{"formula": "NiCoTi4", "sg": "Cmmm, no. 65", "xc": "r2SCAN", "remark": "doubtful: a missing or small moment may come from starting with too little spin, or none", "N(E) within ~0.4 eV of EF [states/eV per atom]": 0.867, "enthalpy of mixing ΔH_mix from the I4/mmm end members Ti2Co and Ti2Ni [meV atom⁻¹]": 32.45}